Computed values

formula & space group & functional & remark & fraction of the Wulff shape covered by the predominant {hkl} family [%] \\
\hline
HfTi5C3 & C2/m, no. 12 & r²SCAN & 81% if the elements aren't told apart & 54 \\